At the r2SCAN ΔSCF on r2SCAN+rVV10 geometries level, an N atom (bonded to 2 O and La of the surface) of reacted NF3 (split into NO (with O from the slab, on La and O) and 3 × F (on La)) on bare (0001)-oriented slab of hexagonal La2O3 (surface coverage 0.83 nm⁻²) (remark: not checked against measurements; other products may be lower) shows a N 1s XPS shift due to initial-state effects, relative to N with 3 bonded F neighbors in NF3 vapor of -3.44 eV. At the harmonic transition-state theory on rev-vdW-DF2 level, the reaction Ru(CH3)Cp(CO)2* → Ru(CH3)Cp(CO)* + CO* on Ru(0001) precovered with 7.5 NH per nm² (1.59 nm² cell) (remark: this method missed its lab check on clean surfaces' barriers; the layer has a lower arrangement that the search missed; may be too fast, as any rise to the separated fragments isn't counted) shows a lg(k_fwd/s⁻¹) at 200 °C of 10.4, a lg(k_fwd/s⁻¹) at 300 °C of 10.8, a lg(k_fwd/s⁻¹) at 400 °C of 11.1 and a log10 of the unblocked reaction probability per gas-surface encounter at 300 °C (no blocking by the layer) of 0.0. At the r2SCAN level, O on As's site in zinc-blende AlAs (F-43m) (charge -1, Cs symmetry, atom: the defect's O, with 3 Al as neighbours) shows a highest local vibrational mode (LVM) frequency with only this atom allowed to move of 524 1/cm, a single-atom vibrational frequency along the axis of intermediate stiffness with all other atoms frozen of 379 1/cm and a ν̃_E (softest axis, all other atoms fixed) of 272 1/cm. According to rev-vdW-DF2, CH2C on η2-CuAl(001) with mixed Al/Cu termination (cell axes ordered b < c < a) (remark: this method missed its lab check) has a reaction energy of formation from gaseous CH4 and gaseous H2 of 2.84 eV.